First-principles data

transition-state theory on rev-vdW-DF2//r2SCAN+rVV10 (no better than guessing on published processes) gives the initial uptake of bis(ethylcyclopentadienyl)ruthenium after the inhibitor bis(dimethylamino)dimethylsilane (100 Pa; a full layer wherever it stays) on bare Cu(111) surface versus a methylated amorphous SiO₂ surface used to model SiOCH, with 2.8 Si-CH₃ and 1.4 OH per nm² (p_precursor = 10 Pa) (remark: this method missed its lab check on sticking probabilities; first steps on ideal surfaces, not a film's selectivity; one patch of a glass that a learned potential made; the limits are for a further step that takes 1 s or no time; the slab may have a lower form; this approach missed its lab check on selectivity; uptake on Cu(111) may be too high; uptake on SiOCH may be too high) a lower limit of log10 of the uptake-rate ratio Cu(111)/SiOCH at 150 °C of 21.1, a lower limit of log10 of the uptake-rate ratio Cu(111)/SiOCH at 250 °C of 16.1, a lower limit of log10 of the uptake-rate ratio Cu(111)/SiOCH at 350 °C of 13.0, an upper bound for the uptake rate on Cu(111) relative to that on SiOCH, as log10, at 150 °C of 23.3, an upper bound for the uptake rate on Cu(111) relative to that on SiOCH, as log10, at 250 °C of 17.9 and an upper bound for the uptake rate on Cu(111) relative to that on SiOCH, as log10, at 350 °C of 14.4.